DFT results

crystal & system & method & remark & result \\
\hline
ruthenium (10-10) surface, bare before adsorption, with 13.1 × 10¹⁴ F atoms/cm² adsorbed & reaction F(g) → F(surface), 0.92 nm² cell & rev-vdW-DF2//r2SCAN+rVV10 & r2SCAN+rVV10 missed its lab check; r2SCAN+rVV10's magnetism here may be an artefact & mean reaction energy between zero coverage and this coverage -4.17 eV \\
GaN(0001) with F at three quarters of a monolayer relative to top Ga, after HF adsorption of 7.6 per nm² & reaction HF(g) → HF(surface, split or whole), 1.05 nm² cell & rev-vdW-DF2//r2SCAN+rVV10 & not checked against measurements; a rebuilt layer, which a real surface needn't reach; the polar slab has an unscreened field & mean reaction energy between zero coverage and this coverage -1.16 eV; interval-averaged reaction energy (coverage from 5.7/nm² to the current coverage) -0.97 eV \\
hydroxylated monoclinic ZrO$_{2}$(001) surface bearing 7.5 bridging OH/nm², after 0.9 OH/nm² were substituted by Br & reaction OH(surface) + HBr(g) → Br(surface) + H2O(g), 1.07 nm² cell & RPBE//r2SCAN+rVV10 & not checked against measurements & mean reaction energy between zero coverage and this coverage 0.09 eV \\
gold (100) surface, bare before adsorption, with 0.7 × 10¹⁴ F atoms/cm² adsorbed & reaction HF(g) → F(surface) + 1/2 H2(g), 1.34 nm² cell & rev-vdW-DF2//r2SCAN+rVV10 & r2SCAN+rVV10 missed its lab check & mean reaction energy between zero coverage and this coverage 0.73 eV \\
dimer-reconstructed Ge(100)-(2×1) surface, each dimer atom capped by one H, after uptake of 3.1 HCl nm⁻² & reaction HCl(g) → HCl(surface, split or whole), 1.28 nm² cell & rev-vdW-DF2//r2SCAN+rVV10 & r2SCAN+rVV10 missed its lab check on metals; a rebuilt layer, which a real surface needn't reach & mean reaction energy between zero coverage and this coverage -0.44 eV; interval-averaged reaction energy (coverage from 2.3/nm² to the current coverage) -0.14 eV \\
niobium (110) surface, bare before adsorption, with 1.1 × 10¹⁴ O atoms/cm² adsorbed & reaction H2O(g) → O(surface) + H2(g), 0.92 nm² cell & rev-vdW-DF2//r2SCAN+rVV10 & r2SCAN+rVV10 missed its lab check & mean reaction energy between zero coverage and this coverage -2.45 eV \\
I-adsorbed ZrN(100) (θ = 7.2 I/nm², initially adsorbate-free surface) & reaction I(g) → I(surface), 0.84 nm² cell & rev-vdW-DF2//r2SCAN+rVV10 & not checked against measurements & mean reaction energy between zero coverage and this coverage -2.92 eV \\
formerly bare MgO(100) after exchanging 5.7 O per nm² for Br at 2 Br per O & reaction O(surface) + 2 HBr(g) → 2 Br(surface) + H2O(g), 1.41 nm² cell & RPBE//r2SCAN+rVV10 & not checked against measurements; a rebuilt layer, which a real surface needn't reach & interval-averaged reaction energy (coverage from 2.8/nm² to the current coverage) -0.34 eV \\